Calculated properties

1. bimolecular gas-phase exchange ScH2Cl + SiH4 → ScH3 + SiH3Cl: collision-limit rate theory on ωB97M-V//ωB97X-D3(BJ) (remark: not checked against measurements; no saddle was found, and the real rate may be far lower) base-10 logarithm of an upper bound on the probability of reaction per collision (100 °C, high-pressure limit) -19.8, base-10 logarithm of an upper bound on the probability of reaction per collision (200 °C, high-pressure limit) -15.7, base-10 logarithm of an upper bound on the probability of reaction per collision (300 °C, high-pressure limit) -12.9, base-10 logarithm of an upper bound on the probability of reaction per collision (400 °C, high-pressure limit) -11.0
2. the gas-phase protolysis CoCl2 + H2O2 → Co(OOH)Cl + HCl: collision-limit rate theory on ωB97M-V//ωB97X-D3(BJ) (remark: this method missed its lab check on rates; no saddle was found, and the real rate may be far lower) base-10 logarithm of an upper bound on the probability of reaction per collision (100 °C, high-pressure limit) -6.6, base-10 logarithm of an upper bound on the probability of reaction per collision (200 °C, high-pressure limit) -5.1, base-10 logarithm of an upper bound on the probability of reaction per collision (300 °C, high-pressure limit) -4.1, base-10 logarithm of an upper bound on the probability of reaction per collision (400 °C, high-pressure limit) -3.4